compound & symmetry & system & functional & remark & magnetization M [Bohr magnetons per atom] & observed \\
\hline
CsMn₂P₂ (cesium manganese phosphide) & I4/mmm & +1.6% biaxial strain in the (001) plane, other dimensions held & DFT (PBEsol) & - & 0.71 & - \\
Sn₂VTe₃S₂Se & P3m1 & - & PBE+D3(BJ) & - & 0.14 & - \\
chromium trichloride (CrCl₃) & - & nanosheet & revPBE & - & 0.75 & - \\
MoFeGe & P-62m & - & DFT (PBEsol) & not the ground state & 0.63 & - \\
Rh-Ni-Cu compound RhNiCu & I4mm & - & SCAN & - & 0.53 & - \\
H₂FeO₂ & - & nanosheet, +1% biaxial strain in its plane & WC & - & 0.80 & - \\
L10 PtMn & - & - & DFT (r2SCAN) & not the ground state & 2.28 & - \\
Ce2YLuO6 & Pm & - & DFT (r2SCAN) & - & 0.20 & - \\
Sr₂Co₃O₅ (strontium cobalt oxide) & C2/m & - & DFT (r2SCAN) & - & 0.00 & - \\
Fe-Co-Ni-Sn compound Fe₃Co₄Ni₂Sn₃ & P3̄m1 & - & DFT-LDA & - & 1.11 & - \\
tetragonal SRO & I4/mcm & +3.6% uniaxial strain along [100], other dimensions held & DFT (PBEsol) & - & 0.33 & unstrained SrRuO3 (orthorhombic perovskite, Pnma): saturation moment per atom = 0.28 μB \\
Fe-Co-Ni compound Fe₃CoNi₂ & C2/m & +1% biaxial strain in the (001) plane & DFT (PBE) & - & 1.76 & - \\
lead iron tantalate (Pb₂FeTaO₆) & P4/mmm & - & DFT (r2SCAN) & not the ground state & 0.49 & - \\
V3Co & Pm-3n & on the lattice of V3Rh & DFT-LDA & - & 0.00 & - \\
SrCaFeNbO₆ & F4̄3m & - & revTPSS & doubtful: the run may have ended in a false, metastable or unconverged electronic or spin state & 0.26 & - \\
La-Cr-Al compound LaCrAl₄ & Pmma & - & DFT (PBE) & - & 0.39 & - \\